At the GGA-PBEsol level, the (010) face of Pb₃SnSe₂Te₂ [Cm, no. 8] (slab thickness = 6.6 Å) shows a calculated E_gap of 0.3 eV. At the HSE06@PBE level, the (010) face of InGaAl₂P₂Sb₂ [Cm, no. 8] (slab thickness = 8.3 Å) shows a calculated E_gap of 1.5 eV. According to r²SCAN+SOC, the (100) face of AuAg₄Al [Cmmm, no. 65] (slab thickness = 7.8 Å) has a calculated E_gap of 0.0 eV. At the HSE12 level, the (101) surface of Pt2Ag3 [I4/mmm] (5.5 Å film) shows a calculated E_gap of 0.0 eV. At the HSE level, the (110) face of Zr₅Zn [P4/mmm, no. 123] (slab thickness = 8.9 Å) shows a calculated E_gap of 0.0 eV. According to rVV10, Sb₂S₃ [P2₁/m, no. 11] has a calculated E_gap of 0.8 eV. Measurements on Sb2S3 (orthorhombic) find a band gap of 1.7 eV (0 K, approximate). According to HSE, the (112̄0) face of CoPt₂Pd [R3̄m, no. 166] (slab thickness = 6.8 Å) has a calculated E_gap of 0.0 eV. At the DD-RSH-CAM level, HfTeHBr [R3m] shows a calculated E_gap of 2.3 eV.